r2SCAN+rVV10 predicts that the band of the O-H stretch of OH bonded to Si (3 modes per cell) at the reacting site after the step O-H* + HfCl4 → O-HfCl3* + HCl on fully OH-passivated Si(111) (one group on each first-layer atom) (1.2 nm² cell) (remark: not checked against measurements; an idealized termination; the product may have lower forms) has an infrared intensity (per cell, field normal to the surface) of 50 km/mol.

GGA-PBEsol gives the band of the Si-O stretch of OH bonded to Hf and Si (one mode per cell) at the reacting site after the step O-HfCl3* + MeNH2 → O-HfCl2(NHMe)* + HCl (earlier: HfCl4 binds at O-H and loses Cl as HCl) on hydroxylated α-cristobalite SiO2(101) (single silanols, 4.9 OH/nm²) (1.6 nm² cell) (remark: not checked against measurements; another conformer than in r2SCAN+rVV10; the product may have lower forms) an infrared intensity (per cell, field normal to the surface) of 50 km/mol.

r2SCAN+rVV10 gives the band of the rock of CH2 bonded to C and Zn (mixed with the rock of CH3 bonded to C; one mode per cell) at the reacting site before the step O-H* + O-ZnEt* → (O)2Zn* + C2H6 (earlier: ZnEt2 binds at O-H and loses Et as C2H6) on amorphous InGaZnO4 with a surface OH density of 6.9 nm⁻² (1.2 nm² cell) (remark: not checked against measurements; one small patch, and a learned potential made the glass) an infrared intensity (per cell, field normal to the surface) of 0.3 km/mol.

HSE06-D3(BJ) gives the band of the scissor of NH2 bonded to Si (3 modes per cell) at the reacting site before the step N-H* + RuCp2 → N-Ru(C5H5)* + CpH on (0001) face of beta-Si3N4 carrying 6.0 NH2 sites and 6.0 NH sites per nm² (1.5 nm² cell) (remark: not checked against measurements) an infrared intensity (per cell, field normal to the surface) of 96 km/mol.